| compound | symmetry | theory | formation energy [eV per atom] |
|---|---|---|---|
| TiTcGe | P-62m | BEEF-vdW | -0.58 |